{"compound": "Sc2RuZn2", "space_group": "I4/mmm", "method": "TM", "E_f [eV per atom]": -0.40}
{"compound": "CuAuAl4", "space_group": "I422, No. 97", "method": "r2SCAN", "E_f [eV per atom]": -0.17}
{"compound": "Rh4Fe", "space_group": "I4/m, No. 87", "method": "HSE06", "remark": "not the ground state", "E_f [eV per atom]": -0.17}
{"compound": "BiHgRbBrCl5", "space_group": "P1, No. 1", "method": "LAK", "remark": "doubtful: it includes the strain energy of another functional's geometry", "E_f [eV per atom]": -1.28}
{"compound": "AuHf", "space_group": "P4/nmm, No. 129", "method": "LDA", "remark": "doubtful: it includes the strain energy of another functional's geometry", "E_f [eV per atom]": -0.60}
{"compound": "Ag2ZnGeS3Se", "space_group": "Cm", "method": "PBEsol", "E_f [eV per atom]": -0.34}
{"compound": "TaHf3C4", "space_group": "Pmmm, No. 47", "method": "r2SCAN", "E_f [eV per atom]": -1.10}
{"compound": "Pb2CaSbBr2Cl", "space_group": "P4/mmm", "method": "rev-vdW-DF2", "E_f [eV per atom]": -1.09}
{"compound": "LaFe2In2B", "space_group": "P4/mmm", "method": "PET-OMat-S (machine-learned potential)", "E_f [eV per atom]": -0.13}
{"compound": "PdSrBaO2Se", "space_group": "I4/mmm, No. 139", "method": "r2SCAN", "E_f [eV per atom]": -1.94}
{"compound": "BaSr2CaSe2S2", "space_group": "P2/m", "method": "PET-OMat-S (machine-learned potential)", "E_f [eV per atom]": -2.03}
{"compound": "AuYSi", "space_group": "P-6m2, No. 187", "method": "PBEsol", "E_f [eV per atom]": -0.90}
{"compound": "InZr2", "space_group": "I4/mmm, No. 139", "method": "HSE06", "E_f [eV per atom]": -0.28}
{"compound": "VRh7", "space_group": "Fm-3m", "method": "r2SCAN", "E_f [eV per atom]": -0.20}
{"compound": "MoIr", "space_group": "P4/mmm", "method": "optB88-vdW", "E_f [eV per atom]": -0.28}
{"compound": "Ni2CoCr", "space_group": "P4/mmm, No. 123", "method": "MACE-MPA-0 (machine-learned potential)", "E_f [eV per atom]": 0.03}
{"compound": "ordered MgS0.8Se0.2", "space_group": "I4/mmm, No. 139", "method": "HSE06", "E_f [eV per atom]": -1.54}
{"compound": "Al2NiMo", "space_group": "P4/mmm, No. 123", "method": "TM", "E_f [eV per atom]": -0.34}
{"compound": "GaAlPt5", "space_group": "P4/mmm, No. 123", "method": "MS-PBEl", "E_f [eV per atom]": -0.59}
{"compound": "Al5As4Sb", "space_group": "R3m", "method": "LDA", "E_f [eV per atom]": -0.42}
{"compound": "Al4NiSi", "space_group": "P4/mmm, No. 123", "method": "SCAN+rVV10", "E_f [eV per atom]": -0.26}
{"compound": "Au6P3Te2Se", "space_group": "Cm", "method": "PBEsol", "E_f [eV per atom]": 0.07}
{"compound": "Al2InP2As", "space_group": "Cm, No. 8", "method": "PET-OMAD-S (machine-learned potential)", "E_f [eV per atom]": -0.41}
{"compound": "Ti4C3", "space_group": "Cmmm", "method": "HSE06", "remark": "doubtful: it includes the strain energy of another functional's geometry", "E_f [eV per atom]": -0.95}
{"compound": "Mg7Zn", "space_group": "P-6m2", "method": "PET-MAD-S 1.6 (machine-learned potential)", "E_f [eV per atom]": 0.00}
{"compound": "ordered Ga0.25Al0.75As0.75Sb0.25", "space_group": "Cm, No. 8", "method": "PBEsol", "E_f [eV per atom]": -0.32}
{"compound": "Ga2SeTe2", "space_group": "Imm2, No. 44", "method": "MACE-MPA-0 (machine-learned potential)", "E_f [eV per atom]": -0.44}
{"compound": "ZrAs", "space_group": "R3m", "method": "LDA", "E_f [eV per atom]": -1.22}
{"compound": "Mg3GeN", "space_group": "Pm-3m, No. 221", "method": "HSE06", "remark": "doubtful: it includes the strain energy of another functional's geometry", "E_f [eV per atom]": -0.45}
{"compound": "GaAgPdBa", "space_group": "R3m, No. 160", "method": "PBEsol", "E_f [eV per atom]": -0.46}
{"compound": "MgPb2I6", "space_group": "P-31m, No. 162", "method": "rev-vdW-DF2", "E_f [eV per atom]": -1.10}
{"compound": "Hf2MoTiN2", "space_group": "Amm2", "method": "LDA", "remark": "doubtful: it includes the strain energy of another functional's geometry", "E_f [eV per atom]": -1.35}